Calculated properties

amorphous In-Ga-Zn-O (In:Ga:Zn = 1:2:1), In atom (bonded to 6 O at 2.11 to 2.27 Å), pristine structure from quench run 7 | HSE06 on r²SCAN geometries (remark: such values missed their lab check, which had only other elements; a learned potential made the glass) | ¹¹⁵In quadrupolar coupling constant C_Q: -130 MHz
amorphous In-Ga-Zn-O (In:Ga:Zn = 3:1:1), In atom (bonded to 5 O; 3.22 Å from the defect) at an O vacancy with one H 3.6 Å away (charge -1; as H on metal; the missing O was bonded to 2 In and 1 Zn; the metals nearest to the vacant site are In at 1.6 Å, In at 2.1 Å, In at 2.2 Å, Zn at 2.6 Å and Zn at 3.1 Å) | LAK on r²SCAN geometries (remark: such values missed their lab check, which had only other elements; a learned potential made the glass; it may ionize in a larger cell; metals trap two of the electrons, and in HSE06 such forms are almost never as stable as charge +1) | ¹¹⁵In quadrupolar coupling constant C_Q: -315 MHz